DFT results

When an undercoordinated Si atom with three O neighbours near the interface in model 2 of SiO2 on Si(001) (distance from interface 1 into the amorphous SiO2: 2.6 Å) is calculated with HSE (remark: one site in one model; one charge is only metastable; this method missed its lab check), the vertical transition level relative to the Si valence band maximum, q = -1 → 0 is 0.29 eV, the lattice relaxation energy following the vertical -1 → 0 transition is 1.20 eV and the configuration coordinate displacement ΔQ for the 0/-1 transition is 2.1 amu^½ Å.

We ran HSE on interstitial H near the Si4O5N2/Si(001) interface (bonded to 1 N (charge +1) or 1 Si (charge -1), 0.9 Å into Si from interface 1) (remark: one site in one model; a metastable level; a lower state of another sort isn't counted; this method missed its lab check; includes rebonding) and found that its vertical transition level relative to the Si valence band maximum, q = 0 → -1 is 0.77 eV, its lattice relaxation energy following the vertical 0 → -1 transition is 0.42 eV and its configuration coordinate displacement ΔQ for the 0/-1 transition is 7.6 amu^½ Å.

We ran HSE on a Si dangling bond (backed by two Si and one O) near the interface of HfO2 on Si(001) (0.5 Å into the Si from interface 1, the upper (001) face of Si against HfO2) (remark: one site in one model; this method failed its lab check; includes rebonding) and found that its vertical transition level relative to the Si valence band maximum, q = 0 → -1 is 1.49 eV, its lattice relaxation energy following the vertical 0 → -1 transition is 0.46 eV, its vertical transition level relative to the Si valence band maximum, q = -1 → 0 is 0.47 eV, its lattice relaxation energy following the vertical -1 → 0 transition is 0.56 eV and its configuration coordinate displacement ΔQ for the 0/-1 transition is 5.5 amu^½ Å.

We ran HSE on a Si monovacancy near the interface between Si3N4 and Si(001) (d = 9.3 Å into Si from interface 2, 4 bonded Si neighbours) (remark: one site in one model; a nearby site is lower; a lower state of another sort isn't counted; this method missed its lab check) and found that its vertical transition level relative to the Si valence band maximum, q = +2 → +1 is 0.10 eV, its lattice relaxation energy following the vertical +2 → +1 transition is 0.09 eV, its vertical transition level relative to the Si valence band maximum, q = +1 → +2 is -0.11 eV, its lattice relaxation energy following the vertical +1 → +2 transition is 0.12 eV and its configuration coordinate displacement ΔQ for the +2/+1 transition is 1.7 amu^½ Å.

When a Si dangling bond (backed by three Si, a centre of the Pb family) near the interface of HfO2/SiO2 on Si(110) (0.9 Å into the Si from interface 4, the lower (110) face of Si against SiO2) is calculated with HSE (remark: one site in one model; this method failed its lab check), the vertical transition level relative to the Si valence band maximum, q = 0 → -1 is 1.35 eV, the lattice relaxation energy following the vertical 0 → -1 transition is 0.32 eV, the vertical transition level relative to the Si valence band maximum, q = -1 → 0 is 0.57 eV, the lattice relaxation energy following the vertical -1 → 0 transition is 0.46 eV and the configuration coordinate displacement ΔQ for the 0/-1 transition is 3.3 amu^½ Å.